crystal, system, functional, remark, result
"Hf0.5Zr0.5O2 in the polar orthorhombic Pca2_1 structure with Gd replacing 12.5% and Ge replacing 6.25% of the cations, charge-balanced by vacancies on 3.12% of the O sites", "zero pressure, one Hf13Zr13Gd4Ge2O62 SQS", DFT-LDA, -, "mean static dielectric constant at fixed strain 24.1; ε_a at fixed strain (static, long axis) 21.2; ε_b at fixed strain (static) 25.0; clamped static relative permittivity along the polar axis c 26.1"
"Al,Nb-codoped polar orthorhombic Hf0.5Zr0.5O2 (Pca2₁) with 12.5% Al and 12.5% Nb on the cation sites", "zero pressure, one Hf12Zr12Al4Nb4O64 SQS", DFT (PBEsol), -, "mean static dielectric constant at fixed strain 26.7; ε_a at fixed strain (static, long axis) 20.8; ε_b at fixed strain (static) 29.3; clamped static relative permittivity along the polar axis c 30.1"
t-phase HfO2 (space group P42/nmc) with 12.5 cation% Y and 12.5 cation% Ta, "zero pressure, one Hf24Y4Ta4O64 SQS", HSE06 hybrid DFT, "the same calculation in r2SCAN+rVV10 missed its lab check; the tetragonal cell is distorted, and is tetragonal only on average; functionals disagree widely", "mean static dielectric constant at fixed strain 47.4; smallest eigenvalue of the static ε_r tensor at zero strain change 23.9; ε_2^S (static, ε_1^S ≤ ε_2^S ≤ ε_3^S, principal values) 43.4; highest principal static k value at fixed strain 75.0"
"P42/nmc tetragonal Hf0.5Zr0.5O2, Gd on 6.25% of cation sites, compensating O vacancies on 1.56% of O sites", "Hf15Zr15Gd2O63 SQS supercell, one configuration, matched to the polar phase's (001) plane at +1% biaxial strain, own lowest-energy orientation", r2SCAN meta-GGA, "the same calculation in r2SCAN+rVV10 missed its lab check; the tetragonal cell is distorted, and is tetragonal only on average", "mean static dielectric constant at fixed strain 32.1; zero-frequency out-of-plane permittivity, strain-clamped, with in-plane fourfold axis 38.9; smallest eigenvalue of the static ε_r tensor at zero strain change 21.0; ε_2^S (static, ε_1^S ≤ ε_2^S ≤ ε_3^S, principal values) 35.3; highest principal static k value at fixed strain 40.0"
perovskite-phase SrHfO3 with 1 calcium substituted for hafnium and 1 oxygen vacancy for every 8 formula units, "lowest-energy configuration found, zero stress, space group P1, pseudocubic axes a ≤ b ≤ c, single-domain response at 0 K and constant strain", DFT-LDA, "the same calculation in r2SCAN+rVV10 missed its lab check; the cell is polar, so this may be a frozen ferroelectric's response", average static permittivity ⟨ε_s⟩ 30.1; static κ along the a axis 33.7; zero-frequency dielectric constant for E ∥ b 30.8; c-axis static κ 25.9
"monoclinic ZrO2, space group P21/c, doped with bismuth (12.5% of cation sites) and containing 3.12% compensating oxygen vacancies", "zero pressure, one Zr28Bi4O62 SQS", DFT-LDA, -, "mean static dielectric constant at fixed strain 21.5; smallest eigenvalue of the static ε_r tensor at zero strain change 18.2; ε_2^S (static, ε_1^S ≤ ε_2^S ≤ ε_3^S, principal values) 21.9; highest principal static k value at fixed strain 24.2"
polar o-HfO2 with 3.12% of the cations replaced by Mg and 1.56% of the O sites left vacant as compensation, "(111)-oriented film at +2% biaxial strain, single Hf31MgO63 special quasirandom structure", DFT (PBEsol), not checked against measurements, "mean static dielectric constant at fixed strain 24.6; static dielectric constant normal to the film at fixed strain 23.0; mean optical dielectric constant 5.05; ε_a at fixed strain (static, long axis) 21.0; ε_b at fixed strain (static) 27.0; clamped static relative permittivity along the polar axis c 25.8"
perovskite CaTiO3 with 1 N and 1 F both substituting for O per 8 formula units, "lowest-energy configuration found, zero stress, space group P1, pseudocubic axes a ≤ b ≤ c, single-domain response at 0 K and constant strain", r2SCAN+rVV10 with PBEsol's Born charges and ε∞, "this method missed its lab check; functionals disagree on how polar it is; the cell is polar, so this may be a frozen ferroelectric's response; r2SCAN+rVV10 overestimates undoped CaTiO3's permittivity", average static permittivity ⟨ε_s⟩ 148; static κ along the a axis 114; zero-frequency dielectric constant for E ∥ b 159; c-axis static κ 170